Relaxed structures from a DFT study of W on Ge's site at the 90° Shockley partial in Ge (Fd-3m)

They can include metastable forms and reference structures, such as a clean host or a free molecule. Learned potentials proposed many of the starting structures, and made any amorphous part.

The defect in the dipole's cell (Ge575W, charge -1, net moment 1 μB), relaxed in r2SCAN:
576
Lattice="19.6782 -19.7375 0.0104 21.9969 19.7375 -0.0297 0 0 16.0607" pbc="T T T"
Ge 20.492 -16.854 0.033
Ge 22.775 -16.013 0.024
Ge 15.718 -13.567 0.026
Ge 22.693 -13.554 0.014
Ge 18.04 -12.74 0.024
Ge 24.974 -12.683 0.006
Ge 11.006 -10.289 0.028
Ge 18.019 -10.271 0.014
Ge 24.96 -10.237 -0.003
Ge 13.343 -9.449 0.003
Ge 20.344 -9.45 0.007
Ge 20.385 -6.986 0.003
Ge 15.736 -6.157 0.003
Ge 8.61 -6.14 0.017
Ge 36.317 -3.832 0.034
Ge 8.525 -3.664 0.006
Ge 15.841 -3.688 0
Ge 3.82 -2.876 0.033
Ge 18.217 -2.88 -0.006
Ge 32.034 -2.702 0.003
Ge 18.532 -0.428 0.001
Ge 35.82 0.366 0.027
Ge 35.466 2.825 0.012
Ge 7.665 2.919 0
Ge 21.156 2.866 -0.009
Ge 14.354 3.017 0.012
Ge 23.503 3.699 -0.012
Ge 37.788 3.699 0.011
Ge 16.659 3.76 -0.005
Ge 30.634 6.127 0.032
Ge 16.718 6.195 -0.002
Ge 23.61 6.161 -0.009
Ge 32.99 6.945 0.014
Ge 19.026 6.997 -0.008
Ge 25.95 6.976 -0.005
Ge 19.046 9.444 0
Ge 25.98 9.445 -0.002
Ge 14.454 10.246 0.012
Ge 21.348 10.277 -0.006
Ge 28.312 10.266 0.012
Ge 14.417 12.674 0.042
Ge 21.311 12.735 0.001
Ge 28.286 12.743 0.002
Ge 16.707 13.478 0.019
Ge 23.614 13.563 -0.002
Ge 23.515 16.023 0.004
Ge 18.876 16.802 0.022
Ge 38.181 -0.485 0.054
Ge 3.479 -0.413 0.1
Ge 1.11 0.416 0.059
Ge 7.942 0.451 0.082
Ge 30.6 3.646 0.059
Ge 13.922 0.639 0.272
W 33.206 -0.482 0.362
Ge 11.602 0.649 1.306
Ge 11.037 3.002 1.841
Ge 12.199 -6.08 1.948
Ge 12.235 -3.575 1.878
Ge 28.984 -0.466 1.895
Ge 24.369 0.403 1.912
Ge 8.715 7.077 1.931
Ge 17.021 -16.85 2.039
Ge 19.321 -16.016 2.039
Ge 19.228 -13.556 2.028
Ge 26.122 -13.52 1.998
Ge 14.505 -12.785 2.034
Ge 21.532 -12.73 2.019
Ge 14.505 -10.29 2.019
Ge 21.507 -10.271 2.01
Ge 28.384 -10.236 1.97
Ge 16.844 -9.457 2.024
Ge 30.696 -9.475 1.986
Ge 9.836 -9.43 2.036
Ge 23.812 -9.434 2.005
Ge 30.702 -7.053 1.983
Ge 16.883 -6.979 2.022
Ge 23.853 -6.982 1.997
Ge 9.843 -6.921 2.021
Ge 19.231 -6.167 2.012
Ge 26.166 -6.162 1.981
Ge 5.027 -3.684 2.046
Ge 19.343 -3.7 2.011
Ge 26.286 -3.711 1.971
Ge 35.213 -2.965 2.047
Ge 21.696 -2.875 1.993
Ge 28.607 -2.908 1.978
Ge 14.683 -2.817 1.985
Ge 21.991 -0.421 1.974
Ge 17.495 0.419 2.03
Ge 39.328 0.419 2.019
Ge 31.761 2.651 2.035
Ge 4.255 2.891 2.025
Ge 17.718 2.876 2.007
Ge 24.666 2.859 1.979
Ge 34.162 3.534 2.02
Ge 27.059 3.642 1.972
Ge 20.042 3.699 2
Ge 6.501 3.774 1.984
Ge 13.267 3.897 1.993
Ge 27.127 6.127 1.989
Ge 34.168 6.054 2.013
Ge 20.145 6.156 1.999
Ge 13.295 6.302 2.003
Ge 29.482 6.943 2.048
Ge 15.606 7.03 2.006
Ge 22.464 6.991 1.997
Ge 29.501 9.442 2.024
Ge 15.607 9.456 2.016
Ge 22.498 9.453 2.003
Ge 17.905 10.261 2.012
Ge 24.818 10.282 2.003
Ge 17.868 12.699 2.023
Ge 24.791 12.749 2.008
Ge 20.148 13.548 2.013
Ge 27.111 13.585 2.01
Ge 20.051 16 2.024
Ge 22.325 16.847 2.01
Ge 21.987 19.309 2.018
Ge 32.97 -6.201 2.056
Ge 32.919 -3.748 2.058
Ge 7.35 -2.824 2.052
Ge 15.178 -0.386 2.081
Ge 31.426 0.114 2.139
Ge 4.654 0.439 2.105
Ge 34.833 -0.518 2.242
Ge 7.071 -0.353 2.207
Ge 11.735 -0.354 3.612
Ge 11.13 -2.763 3.914
Ge 25.423 -0.425 3.938
Ge 27.762 0.359 3.856
Ge 9.88 3.858 3.861
Ge 9.87 6.283 3.915
Ge 20.497 -16.848 4.049
Ge 22.779 -16.008 4.042
Ge 15.739 -13.558 4.038
Ge 22.686 -13.556 4.029
Ge 18.057 -12.734 4.036
Ge 24.974 -12.724 4.016
Ge 11.005 -10.304 4.036
Ge 18.031 -10.27 4.026
Ge 24.943 -10.279 4.009
Ge 20.353 -9.45 4.019
Ge 27.236 -9.458 3.987
Ge 13.334 -9.427 4.017
Ge 20.393 -6.99 4.012
Ge 27.249 -7.03 3.992
Ge 13.353 -6.922 3.991
Ge 29.558 -6.293 3.989
Ge 22.716 -6.159 4.003
Ge 15.718 -6.13 4.027
Ge 8.68 -6.049 4.039
Ge 29.595 -3.888 3.988
Ge 22.834 -3.702 3.992
Ge 15.796 -3.649 4.031
Ge 8.667 -3.527 4.032
Ge 3.793 -2.88 4.043
Ge 18.194 -2.866 4.02
Ge 25.163 -2.879 3.972
Ge 1.119 0.425 4.04
Ge 20.884 0.41 4.013
Ge 28.189 2.795 4.002
Ge 14.289 2.906 3.976
Ge 21.169 2.864 4
Ge 35.508 2.877 4.025
Ge 7.612 3.022 4.019
Ge 16.603 3.706 4.009
Ge 23.517 3.695 3.985
Ge 37.825 3.716 4.02
Ge 16.695 6.158 4.01
Ge 23.621 6.163 3.996
Ge 32.996 6.922 4.021
Ge 19.008 6.971 4.007
Ge 25.964 6.981 3.991
Ge 12.158 7.079 4.005
Ge 19.037 9.421 4.012
Ge 12.153 9.499 4.006
Ge 26 9.462 4.002
Ge 14.462 10.269 4.019
Ge 21.338 10.265 4.012
Ge 28.335 10.309 4.017
Ge 14.439 12.699 4.032
Ge 21.304 12.723 4.018
Ge 28.333 12.803 4.014
Ge 16.725 13.519 4.032
Ge 23.604 13.556 4.014
Ge 23.499 16.015 4.018
Ge 18.908 16.838 4.038
Ge 36.339 -3.776 4.052
Ge 31.823 -2.986 4.14
Ge 3.454 -0.417 4.052
Ge 18.509 -0.414 4.074
Ge 38.31 -0.432 4.058
Ge 14.033 0.445 4.061
Ge 35.991 0.445 4.11
Ge 30.644 3.509 4.077
Ge 30.655 6.038 4.054
Ge 8.034 0.632 4.31
Ge 31.3 -0.614 4.605
Ge 10.347 0.641 5.346
Ge 28.989 -0.628 5.704
Ge 10.914 2.983 5.87
Ge 19.225 -13.559 6.05
Ge 26.118 -13.508 6.04
Ge 14.55 -12.737 6.045
Ge 21.529 -12.736 6.04
Ge 14.528 -10.259 6.024
Ge 21.498 -10.278 6.031
Ge 28.387 -10.254 5.991
Ge 23.802 -9.451 6.017
Ge 30.687 -9.454 6.023
Ge 9.835 -9.442 6.042
Ge 16.863 -9.444 6.032
Ge 16.898 -6.975 6.023
Ge 23.831 -7.002 6.014
Ge 30.686 -7.033 6.023
Ge 9.842 -6.935 6.04
Ge 19.243 -6.165 6.019
Ge 26.137 -6.194 5.999
Ge 12.192 -6.089 6.015
Ge 26.21 -3.755 5.994
Ge 5.009 -3.699 6.04
Ge 19.359 -3.704 6.013
Ge 12.222 -3.585 5.988
Ge 28.514 -3.002 5.968
Ge 21.711 -2.875 6.002
Ge 35.187 -2.928 6.042
Ge 7.312 -2.815 6.029
Ge 22.01 -0.423 6.004
Ge 24.351 0.416 5.963
Ge 4.255 2.902 6.042
Ge 17.705 2.866 6.017
Ge 24.646 2.871 5.996
Ge 13.226 3.742 5.992
Ge 20.038 3.685 6.004
Ge 27.021 3.679 5.983
Ge 6.509 3.794 6.049
Ge 20.145 6.144 6.008
Ge 27.113 6.15 6.002
Ge 34.226 6.147 6.032
Ge 13.263 6.189 5.996
Ge 29.471 6.948 6.023
Ge 8.728 7.05 5.952
Ge 15.57 6.992 6.013
Ge 22.465 6.979 6.005
Ge 15.589 9.435 6.022
Ge 22.498 9.442 6.013
Ge 29.498 9.444 6.018
Ge 17.896 10.239 6.017
Ge 24.817 10.269 6.01
Ge 17.872 12.681 6.022
Ge 24.786 12.737 6.016
Ge 20.151 13.548 6.028
Ge 27.101 13.574 6.016
Ge 20.064 16.006 6.04
Ge 22.342 16.851 6.035
Ge 17.019 -16.851 6.071
Ge 19.32 -16.019 6.062
Ge 32.988 -6.26 6.064
Ge 32.961 -3.839 6.103
Ge 14.638 -2.816 6.065
Ge 34.935 -0.454 6.081
Ge 6.785 -0.379 6.142
Ge 4.474 0.434 6.092
Ge 17.327 0.422 6.085
Ge 39.411 0.429 6.059
Ge 31.992 2.781 6.111
Ge 34.307 3.672 6.059
Ge 22.07 19.322 6.05
Ge 14.898 -0.349 6.198
Ge 32.628 0.364 6.395
Ge 10.216 -0.389 7.627
Ge 27.941 0.344 7.785
Ge 10.849 -2.8 7.92
Ge 25.524 -0.428 7.922
Ge 9.882 3.842 7.912
Ge 22.69 -13.557 8.049
Ge 24.969 -12.691 8.04
Ge 18.022 -10.268 8.047
Ge 24.949 -10.248 8.03
Ge 13.344 -9.452 8.033
Ge 20.345 -9.448 8.039
Ge 27.251 -9.43 7.999
Ge 13.38 -6.963 8.006
Ge 20.383 -6.986 8.034
Ge 27.276 -6.99 8.009
Ge 15.737 -6.158 8.033
Ge 22.709 -6.161 8.023
Ge 29.583 -6.188 8.027
Ge 8.609 -6.139 8.045
Ge 36.328 -3.806 8.023
Ge 8.524 -3.662 8.036
Ge 15.843 -3.689 8.03
Ge 22.821 -3.7 8.019
Ge 29.617 -3.742 8.023
Ge 18.219 -2.881 8.022
Ge 25.154 -2.874 8
Ge 18.536 -0.429 8.026
Ge 20.875 0.411 7.997
Ge 28.203 2.812 7.958
Ge 7.663 2.92 8.032
Ge 21.156 2.864 8.015
Ge 14.354 3.015 8.039
Ge 30.613 3.594 8.028
Ge 23.501 3.697 8.004
Ge 16.659 3.758 8.02
Ge 30.642 6.095 8.026
Ge 16.719 6.193 8.019
Ge 23.609 6.159 8.014
Ge 9.861 6.264 7.961
Ge 32.992 6.938 8.033
Ge 12.161 7.037 8
Ge 19.029 6.988 8.016
Ge 25.949 6.976 8.011
Ge 19.053 9.431 8.019
Ge 25.979 9.446 8.021
Ge 12.158 9.458 8.003
Ge 14.46 10.248 8.037
Ge 21.351 10.274 8.022
Ge 28.31 10.269 8.024
Ge 21.317 12.732 8.032
Ge 28.285 12.747 8.024
Ge 16.724 13.496 8.02
Ge 23.619 13.563 8.03
Ge 23.523 16.024 8.04
Ge 18.895 16.83 8.04
Ge 20.492 -16.853 8.077
Ge 22.774 -16.015 8.062
Ge 15.728 -13.565 8.062
Ge 18.047 -12.736 8.058
Ge 11.006 -10.293 8.055
Ge 31.93 -2.996 8.15
Ge 3.825 -2.873 8.07
Ge 38.329 -0.439 8.062
Ge 1.122 0.419 8.134
Ge 36.023 0.376 8.075
Ge 7.935 0.451 8.116
Ge 35.512 2.818 8.074
Ge 37.814 3.705 8.061
Ge 14.435 12.679 8.063
Ge 3.486 -0.411 8.154
Ge 13.923 0.638 8.3
Ge 32.485 -0.654 8.673
Ge 11.601 0.647 9.335
Ge 12.236 -3.574 9.908
Ge 34.738 -0.651 9.873
Ge 28.778 -0.438 9.926
Ge 24.35 0.406 9.941
Ge 11.038 2.999 9.87
Ge 26.119 -13.526 10.031
Ge 21.501 -10.276 10.044
Ge 28.376 -10.248 10.004
Ge 30.689 -9.496 10.019
Ge 23.805 -9.438 10.039
Ge 30.685 -7.077 10.021
Ge 23.841 -6.986 10.031
Ge 9.843 -6.919 10.048
Ge 19.227 -6.171 10.044
Ge 26.152 -6.165 10.018
Ge 12.199 -6.078 9.977
Ge 19.339 -3.703 10.043
Ge 26.252 -3.711 10.014
Ge 35.22 -3.043 10.048
Ge 21.691 -2.877 10.026
Ge 28.566 -2.905 10.044
Ge 14.684 -2.816 10.015
Ge 21.978 -0.422 10.004
Ge 17.72 2.878 10.034
Ge 24.651 2.861 10.001
Ge 20.044 3.698 10.028
Ge 27.036 3.655 9.984
Ge 6.5 3.769 10.018
Ge 13.268 3.894 10.021
Ge 34.148 6.046 10.041
Ge 27.119 6.137 10.008
Ge 20.147 6.155 10.029
Ge 13.296 6.298 10.031
Ge 15.609 7.019 10.029
Ge 22.467 6.988 10.025
Ge 29.472 6.957 10.035
Ge 8.711 7.068 9.964
Ge 15.615 9.442 10.035
Ge 22.498 9.45 10.033
Ge 29.497 9.451 10.03
Ge 17.913 10.247 10.023
Ge 24.819 10.278 10.031
Ge 17.879 12.681 10.022
Ge 24.792 12.746 10.04
Ge 20.152 13.548 10.039
Ge 27.112 13.581 10.039
Ge 20.052 16.002 10.044
Ge 22.325 16.846 10.045
Ge 17.013 -16.869 10.098
Ge 19.313 -16.024 10.084
Ge 19.22 -13.565 10.065
Ge 14.492 -12.799 10.066
Ge 21.525 -12.735 10.054
Ge 14.498 -10.299 10.051
Ge 16.838 -9.465 10.056
Ge 9.834 -9.428 10.059
Ge 16.88 -6.984 10.054
Ge 32.975 -6.298 10.108
Ge 5.028 -3.687 10.08
Ge 7.35 -2.825 10.085
Ge 15.183 -0.385 10.109
Ge 17.501 0.42 10.057
Ge 39.293 0.398 10.125
Ge 31.681 2.778 10.107
Ge 4.255 2.888 10.062
Ge 34.149 3.518 10.062
Ge 21.967 19.304 10.094
Ge 32.957 -3.878 10.157
Ge 7.071 -0.355 10.246
Ge 4.654 0.436 10.155
Ge 31.062 0.371 10.335
Ge 11.74 -0.355 11.641
Ge 11.131 -2.763 11.944
Ge 27.674 0.392 11.928
Ge 9.882 3.851 11.892
Ge 9.868 6.274 11.947
Ge 24.971 -12.726 12.048
Ge 24.942 -10.28 12.041
Ge 27.235 -9.458 12.019
Ge 13.331 -9.425 12.047
Ge 20.382 -7.001 12.046
Ge 27.249 -7.027 12.024
Ge 13.352 -6.92 12.021
Ge 29.559 -6.288 12.024
Ge 22.705 -6.166 12.039
Ge 29.607 -3.875 12.032
Ge 36.363 -3.862 12.037
Ge 22.817 -3.708 12.03
Ge 25.142 -2.881 12.019
Ge 25.362 -0.422 11.99
Ge 28.13 2.833 12.031
Ge 14.292 2.906 12.006
Ge 21.168 2.866 12.033
Ge 16.607 3.705 12.039
Ge 23.516 3.695 12.019
Ge 16.698 6.158 12.04
Ge 23.621 6.163 12.028
Ge 32.982 6.934 12.047
Ge 19.009 6.975 12.037
Ge 25.965 6.981 12.023
Ge 12.156 7.064 12.035
Ge 19.035 9.427 12.041
Ge 12.151 9.481 12.037
Ge 25.999 9.461 12.033
Ge 14.47 10.216 12.049
Ge 21.337 10.264 12.042
Ge 28.337 10.301 12.042
Ge 21.3 12.722 12.05
Ge 28.335 12.797 12.041
Ge 16.734 13.453 12.033
Ge 23.601 13.552 12.047
Ge 20.495 -16.856 12.088
Ge 22.776 -16.012 12.077
Ge 15.697 -13.609 12.071
Ge 22.683 -13.56 12.061
Ge 18.024 -12.767 12.068
Ge 11.001 -10.296 12.063
Ge 18.013 -10.294 12.058
Ge 20.338 -9.466 12.051
Ge 8.681 -6.052 12.068
Ge 15.717 -6.13 12.058
Ge 15.796 -3.648 12.062
Ge 8.669 -3.531 12.063
Ge 3.789 -2.887 12.079
Ge 18.193 -2.865 12.052
Ge 38.042 -0.47 12.074
Ge 3.441 -0.425 12.101
Ge 18.51 -0.411 12.107
Ge 35.551 0.267 12.096
Ge 1.098 0.415 12.101
Ge 14.037 0.445 12.09
Ge 20.886 0.411 12.051
Ge 35.411 2.772 12.075
Ge 7.615 3.016 12.051
Ge 37.75 3.648 12.058
Ge 30.536 3.655 12.094
Ge 30.613 6.134 12.071
Ge 14.456 12.629 12.073
Ge 23.492 16.011 12.052
Ge 18.891 16.832 12.051
Ge 31.856 -3.002 12.189
Ge 8.044 0.628 12.342
Ge 31.293 -0.608 12.595
Ge 10.355 0.639 13.377
Ge 28.963 -0.625 13.716
Ge 10.918 2.981 13.901
Ge 28.382 -10.264 14.02
Ge 23.798 -9.454 14.048
Ge 23.831 -7.005 14.045
Ge 26.139 -6.192 14.032
Ge 12.193 -6.087 14.045
Ge 26.216 -3.754 14.027
Ge 19.353 -3.707 14.046
Ge 12.223 -3.585 14.019
Ge 35.239 -3.102 14.039
Ge 28.525 -3.003 14.016
Ge 21.704 -2.875 14.041
Ge 24.343 0.418 14.031
Ge 24.637 2.873 14.038
Ge 13.229 3.74 14.024
Ge 20.04 3.691 14.04
Ge 27.006 3.688 14.041
Ge 13.264 6.185 14.029
Ge 20.143 6.152 14.043
Ge 27.107 6.159 14.044
Ge 8.725 7.043 13.981
Ge 15.573 6.982 14.05
Ge 22.467 6.98 14.039
Ge 22.497 9.443 14.046
Ge 24.819 10.265 14.044
Ge 24.785 12.733 14.048
Ge 27.103 13.564 14.049
Ge 16.983 -16.881 14.096
Ge 19.292 -16.041 14.088
Ge 19.208 -13.578 14.078
Ge 26.117 -13.512 14.069
Ge 14.527 -12.75 14.073
Ge 21.516 -12.746 14.069
Ge 14.517 -10.268 14.053
Ge 21.492 -10.287 14.061
Ge 16.853 -9.452 14.061
Ge 30.679 -9.473 14.051
Ge 9.834 -9.44 14.075
Ge 30.682 -7.057 14.051
Ge 16.893 -6.98 14.054
Ge 9.843 -6.934 14.072
Ge 32.984 -6.316 14.077
Ge 19.237 -6.169 14.051
Ge 5.01 -3.708 14.071
Ge 7.312 -2.821 14.059
Ge 14.638 -2.814 14.096
Ge 22.003 -0.423 14.052
Ge 4.488 0.432 14.119
Ge 17.328 0.426 14.118
Ge 39.233 0.38 14.07
Ge 4.26 2.899 14.071
Ge 17.706 2.87 14.051
Ge 31.825 2.952 14.098
Ge 34.221 3.661 14.073
Ge 6.511 3.792 14.078
Ge 34.196 6.141 14.063
Ge 29.459 6.974 14.079
Ge 15.591 9.42 14.065
Ge 29.492 9.46 14.06
Ge 17.892 10.239 14.053
Ge 17.859 12.682 14.063
Ge 20.138 13.547 14.058
Ge 20.043 16.005 14.063
Ge 22.322 16.849 14.063
Ge 21.963 19.31 14.075
Ge 32.968 -3.914 14.151
Ge 34.63 -0.745 14.213
Ge 6.794 -0.383 14.171
Ge 14.899 -0.346 14.23
Ge 32.168 0.572 14.514
Ge 10.222 -0.39 15.657
Ge 28.013 0.333 15.854
Ge 9.883 3.842 15.942
Ge 27.265 -9.409 16.026
Ge 13.38 -6.961 16.036
Ge 27.311 -6.96 16.034
Ge 29.625 -6.137 16.046
Ge 22.83 -3.698 16.049
Ge 29.749 -3.676 16.03
Ge 25.166 -2.87 16.034
Ge 10.85 -2.801 15.951
Ge 25.568 -0.426 15.969
Ge 20.87 0.413 16.038
Ge 28.216 2.813 16.002
Ge 9.86 6.263 15.991
Ge 12.159 7.035 16.031
Ge 12.154 9.454 16.034
Ge 22.712 -6.16 16.053
